Task: estimate the DD-PBE0 on HSE06 geometries result for a vacancy of Ge in rutile GeO2 [P42/mnm] (charge -3, spin 1/2, about C1 symmetry, nucleus: Ge with 6 O at 1.76 to 1.98 Å, 4.33 Å from the atom with the most spin).
Answer: e²qQ/h of ⁷³Ge 24.3 MHz and spin density integrated over the atom's Voronoi cell -0.001 electrons